First-principles data

* GaN (gallium nitride), $\mathrm{B_{Ga}}$–$\mathrm{N_{i}}$ pair, charge 0, spin 1/2, about Cs symmetry, nucleus: N with 1 N at 1.35 Å and 3 Ga at 1.94 to 2.01 Å, 1.35 Å from the atom with the most spin: DD-PBE0 on HSE06 geometries isotropic ¹⁴N hyperfine coupling a 5.64 MHz, axial ¹⁴N hyperfine coupling b (A∥ = a + 2b) 12.4 MHz, quadrupole coupling eQVzz/h of ¹⁴N -2.78 MHz, net spin on the atom (in its Voronoi cell) 0.226 electrons
* β-Si3N4 in P63/m, P on N's site, charge +1, spin 1/2, on the N site with 3 Si at a mean 1.73 Å, about C3h symmetry, nucleus: N with 3 Si at 1.73 Å, 5.77 Å from the atom with the most spin, mean of 2 alike: HSE (remark: this charge is never the stable one) isotropic ¹⁴N hyperfine coupling a 0.52 MHz, axial ¹⁴N hyperfine coupling b (A∥ = a + 2b) 0.33 MHz, quadrupole coupling eQVzz/h of ¹⁴N -2.22 MHz, field-gradient asymmetry η 0.00, net spin on the atom (in its Voronoi cell) 0.006 electrons, net p spin on the atom (in its PAW sphere) 0.004 electrons